Simulation summary

Q: What does DFT (LDA) give for CoRhAl2 (P4/mmm) (on the lattice of CoNiAl2)?
A: The net magnetic moment is 0.00 μB per atom.

Task: estimate the DFT (r2SCAN) result for hexagonal gadolinium sesquioxide (P-3m1) (+0.8% uniaxial strain along [0001]).
Answer: net magnetic moment 2.80 μB per atom

Task: estimate the DFT (PBE) result for HfNb2Fe3Ga6 (Immm).
Answer: net magnetic moment 0.40 μB per atom

Task: estimate the vdW-DF-cx result for Al2Mn (Fm-3m).
Answer: net magnetic moment 0.89 μB per atom

Q: What does WC give for Fe2CoPtB2 (Cm)?
A: The net magnetic moment is 0.95 μB per atom.

Q: What does DFT (LDA) give for rutile CrO2 (P42/mnm) (+1% uniaxial strain along [001])?
A: The net magnetic moment is 0.67 μB per atom.
In experiments on unstrained CrO2 (P42/mnm), the saturation moment per atom is 0.677 μB (0 K).

Task: estimate the DFT (PBE) result for ZrFe4P2 (P4_2/mnm).
Answer: net magnetic moment 0.74 μB per atom

Q: What does DFT (PBE) give for an ultrathin sheet of VZrS2Se2?
A: The net magnetic moment is 0.18 μB per atom.

Q: What does DFT (PBE) give for zincblende iron monoxide (remark: not the ground state)?
A: The net magnetic moment is 2.01 μB per atom.

Task: estimate the DFT (LDA) result for WCo2Al (Fm-3m) (spins alternating (110) planes).
Answer: net magnetic moment 0.00 μB per atom

Task: estimate the LAK result for MoVS4 (P-3m1) (+0.5% uniaxial strain along [1-100]).
Answer: net magnetic moment 0.16 μB per atom

Task: estimate the DFT (r2SCAN) result for β-cobalt metal.
Answer: net magnetic moment 1.84 μB per atom
In the lab, it shows a saturation moment per atom of 1.7 μB (close-packed cubic).

Q: What does DFT (r2SCAN) give for MnGa4 (Im-3m) (+2.4% biaxial strain in the (001) plane, other dimensions held)?
A: The net magnetic moment is 0.00 μB per atom.

Q: What does PBE+D3(BJ) give for BiVS4 (P-6m2) (-2.4% uniaxial strain along [1-100])?
A: The net magnetic moment is 0.13 μB per atom.

Task: estimate the DFT (PBE) result for ZrMo3Fe3Si6 (Cmm2) (at 10 GPa) (remark: not the ground state).
Answer: net magnetic moment 0.45 μB per atom

Task: estimate the PW91 result for NaScMn2O6 (I-42m) (remark: not the ground state).
Answer: net magnetic moment 0.60 μB per atom

Q: What does LDA (VWN) give for Co2PtCu4 (R3m) (-3.6% biaxial strain in the (0001) plane)?
A: The net magnetic moment is 0.45 μB per atom.

Task: estimate the PBE+U result for Mg2V3FeO8 (C2/m).
Answer: net magnetic moment 0.21 μB per atom

Task: estimate the SCAN result for B2 MnZn (Pm-3m).
Answer: net magnetic moment 0.00 μB per atom

Q: What does DFT (PBE) give for Co2Cu (I4/mcm) (at 6 GPa)?
A: The net magnetic moment is 1.11 μB per atom.

Q: What does DFT (PBE) give for VHfTaS6 (P3m1) (+2% uniaxial strain along [1-100], other dimensions held)?
A: The net magnetic moment is 0.12 μB per atom.

Q: What does DFT (PBEsol) give for VMnAl2B2 (Amm2) (+2% biaxial strain in the (001) plane)?
A: The net magnetic moment is 0.15 μB per atom.

Task: estimate the PBE+U result for SrCo4BiO7 (Cmc2_1).
Answer: net magnetic moment 0.01 μB per atom

Q: What does DFT (PBEsol) give for CdCrTe2 (Cm) (remark: not the ground state)?
A: The net magnetic moment is 0.00 μB per atom.

Task: estimate the DFT (PBEsol) result for V2STe2 (P-6m2) (+1.8% shear strain between [1-100] and [11-20]).
Answer: net magnetic moment 0.25 μB per atom

Q: What does WC give for alpha-diiron trioxide (spins ferromagnetic)?
A: The net magnetic moment is 1.45 μB per atom.
When Fe2O3 (α (hematite), R-3c) is measured, the saturation moment per atom is 0.002 μB (in a saturating field, along perpendicular to [111], weak ferromagnetic moment of canted antiferromagnet).

Task: estimate the PBE+U result for BaLaNiO4 (Cmcm).
Answer: net magnetic moment 0.14 μB per atom

Task: estimate the DFT (r2SCAN) result for α-chromium sesquioxide (+1% biaxial strain in the (10-10) plane).
Answer: net magnetic moment 0.00 μB per atom

Q: What does DFT (r2SCAN) give for K2Co2ZrO6 (C2/m)?
A: The net magnetic moment is 0.00 μB per atom.

Task: estimate the PBE+D3(BJ) result for TiSnS3Se (P3m1).
Answer: net magnetic moment 0.02 μB per atom

Q: What does DFT (PBEsol) give for RhCo7 (C2/m) (-2% uniaxial strain along [001])?
A: The net magnetic moment is 1.53 μB per atom.

Task: estimate the rSCAN result for TiTaO4 (P-4m2).
Answer: net magnetic moment 0.16 μB per atom